First-principles data

amorphous oxide with a metal composition of In:Ga:Zn = 1:4:1, O atom (neighbours Ga at 1.86 Å (which has 4 O), Ga at 1.90 Å (4 O), Ga at 2.03 Å (5 O); 2.52 Å from the defect) at an O vacancy (charge +2; the missing O was bonded to 1 In and 2 Ga; nearest metals Ga at 2.6 Å, In at 2.6 Å, Ga at 2.8 Å, Ga at 3.0 Å and Ga at 3.2 Å) | LAK ΔSCF on r2SCAN geometries (remark: not checked against measurements; a learned potential made the glass; without the cell's charged background, about 0.2 eV higher per unit of positive charge) | core-level O 1s binding-energy shift (relative to its element's mean in the defect-free film) 0.58 eV
MgO [Fm-3m], Hg on Mg's site, charge -1, spin 1/2, about Oh symmetry, nucleus: O with 6 Mg at 2.08 to 2.13 Å, 4.74 Å from the atom with the most spin, mean of 24 alike | hybrid DFT (HSE06) | principal ¹⁷O hyperfine value (smallest in size) -4.17 MHz | principal ¹⁷O hyperfine value (middle in size) -4.20 MHz | principal ¹⁷O hyperfine value (largest in size) -4.79 MHz | core-polarization part of the isotropic ¹⁷O hyperfine coupling 0.00 MHz
alpha-Al2O3, Si–C defect pair (Si_Al–C_O), charge 0, C1 symmetry, local vibrational mode: the only one, mainly a stretch of Si-C | RPBE at r2SCAN's lattice (remark: its lab check passed, but had no case like this) | harmonic wavenumber 1009 cm-1
reaction AlH2(EtCp)* → AlH2* + (EtCp)* on Al-terminated Ni2Al3(10-11) | harmonic transition-state theory on optB88-vdW//rev-vdW-DF2 (remark: the same calculation in rev-vdW-DF2 missed its lab check on barriers) | log10 of the backward rate constant in s⁻¹ (300 °C, per site at unit coverages) 5.2 | log10 of the reaction probability per collision from the gas (300 °C) 0.0